DFT results

According to a constant relaxation time in r2SCAN with spin-orbit coupling, rhombohedral arsenic telluride (temperature: 600) has an undoped Seebeck coefficient at 600 K of -2 uV/K.
According to Boltzmann transport at a constant relaxation time (r2SCAN's bands fitted to HSE06's, with spin-orbit coupling), Ca2RuH4 [I4/mmm] (temperature: 600, bands: hse06) has an undoped Seebeck coefficient at 600 K of -152 uV/K.